Calculated properties

fcc Cu(111) on a palmierite-type Ba3V2O8(0001) substrate
functional: r2SCAN+rVV10
closest atomic contact across the interface: 3.11 Å
interface dipole potential step ΔV: 1.45 eV

P63/mmc Ru(0001) on R-3m Sb(0001)
functional: r2SCAN+rVV10
W_sep: 1.90 J m-2
closest atomic contact across the interface: 2.55 Å
work function of Ru minus that of Sb: 0.980 eV

Fm-3m Au(100) on P42/mnm FeF2(001)
functional: r2SCAN+rVV10
remark: this method failed a lab check: work of separation
W_sep: 1.05 J m-2

Si/Si0.875Sn0.125 interface, coherently strained to (001)-oriented Si0.75Ge0.25
functional: HSE06 with spin–orbit coupling
ΔE_c (Si0.875Sn0.125 relative to Si): 0.124 eV
ΔE_v (Si relative to Si0.875Sn0.125): -0.365 eV
calculated energy gap of Si: 0.961 eV
calculated energy gap of Si0.875Sn0.125: 0.721 eV

cubic InP(110)/cubic BeSe(110) junction
functional: r2SCAN+rVV10 with HSE06 band edges
ΔE_v (InP relative to BeSe): 0.794 eV
ΔE_c (InP relative to BeSe): -1.16 eV

cubic AgBr(110)/monoclinic HfO2(10-1) junction
functional: r2SCAN+rVV10 with HSE06 band edges
ΔE_v (AgBr relative to HfO2): 1.28 eV
ΔE_c (AgBr relative to HfO2): -2.44 eV

Cr(110) coating on LaAlO3(11−20)
functional: r2SCAN+rVV10 with HSE06 band edges
Φ_Bn: 1.11 eV

MoNiP in P-62m
functional: DFT-r2SCAN
shear modulus: 101 GPa
Young's modulus E: 267 GPa

Fm-3m CaO(100) on Fd-3m Ge(111)
functional: r2SCAN+rVV10
W_sep: 0.782 J m-2
closest atomic contact across the interface: 1.93 Å
interface dipole potential step ΔV: -2.96 eV

monoclinic Ni3Sn4(100) deposited on cubic ZnS(100)
functional: r2SCAN+rVV10 with HSE06 band edges
remark: this method failed a lab check: a barrier's change between two metals on one substrate
Φ_Bn: 1.54 eV
Φ_Bp: 1.86 eV

Ti6BeGe2 in P-62m
functional: DFT-r2SCAN
shear modulus: 86 GPa
Young's modulus E: 213 GPa

2D heterostructure In2Se3-tet/HfNBr
functional: HSE06 with r2SCAN's spin-orbit shift
calculated energy gap of HfNBr: 2.97 eV
calculated energy gap of In2Se3-tet: 1.50 eV

Fm-3m K2PtCl6(100) on P4/mmm K2PdCl4(001)
functional: r2SCAN+rVV10 with HSE06 band edges
ΔE_v (K2PtCl6 relative to K2PdCl4): -0.836 eV
ΔE_c (K2PtCl6 relative to K2PdCl4): -0.960 eV

bcc Cs(100) deposited on B1 MgO(100)
functional: r2SCAN+rVV10 with HSE06 band edges
remark: this method failed a lab check: a barrier's change between two metals on one substrate
Φ_Bn: 2.12 eV
Φ_Bp: 4.58 eV

KLaO2 in R-3m
functional: DFT-HSE06
calculated E_g: 5.2 eV

In0.3125Ga0.6875P/ZnSe0.875Te0.125 interface, coherently strained to (110)-oriented Ge
functional: HSE06 with spin–orbit coupling
remark: this method failed a lab check: barrier for electrons
ΔE_c (ZnSe0.875Te0.125 relative to In0.3125Ga0.6875P): -0.0670 eV

Al on amorphous Al2O3
functional: r2SCAN with HSE06 band edges
remark: a learned potential made the glass; doubtful
Φ_Bp: 4.61 eV

cubic CdS(110) on an orthorhombic BaZnF4(010) substrate
functional: r2SCAN+rVV10
W_sep: 0.683 J m-2
closest atomic contact across the interface: 2.37 Å
interface dipole potential step ΔV: 0.977 eV

Y2O2(O2) in P-3m1
functional: DFT-r2SCAN
heat of formation: -3.1 eV per atom

face-centered cubic Al(100) deposited on cubic ZnGa2O4(100), coincidence cell 4
functional: r2SCAN+rVV10 with HSE06 band edges
remark: this method failed a lab check: a barrier's change between two metals on one substrate
Φ_Bn: 0.179 eV
Φ_Bp: 4.24 eV

P-3m1 ZrS2(0001) on P-3m1 ZrSe2(0001)
functional: r2SCAN+rVV10 with HSE06 band edges
ΔE_v (ZrS2 relative to ZrSe2): -1.02 eV
ΔE_c (ZrS2 relative to ZrSe2): -0.198 eV

cubic Ge(111) on a zinc-blende BN(110) substrate, coincidence cell 2
functional: r2SCAN+rVV10
W_sep: 0.761 J m-2
closest atomic contact across the interface: 2.14 Å
interface dipole potential step ΔV: -0.327 eV

Im-3m K(110) on Fd-3m TiW(110) [bcc (110)]
functional: r2SCAN+rVV10
W_sep: 1.07 J m-2
closest atomic contact across the interface: 3.36 Å
work function of K minus that of TiW: -2.19 eV

Ti4Ta9V5Ge6C12 in P3m1
functional: DFT-r2SCAN
bulk modulus B_0: 217 GPa